Simulation summary

formula  space group  method  electron band mass [m_0]
CaBi6O20P4  P-1  r2SCAN  1.70
BiPrRa2O6  R-3  r2SCAN  0.44
UCa2Rb3S6  C2/m  r2SCAN+rVV10  7.40
K2BO3H  Pnma  r2SCAN  0.55
Bi2Dy4S9  Pnma  r2SCAN  0.76
C4H4BrN2O3Rb  P21/c  r2SCAN+rVV10  8.10
C7H6Cl2N2O  P21/c  r2SCAN+rVV10  4.10
K4OI2  I4/mmm  r2SCAN+rVV10  0.37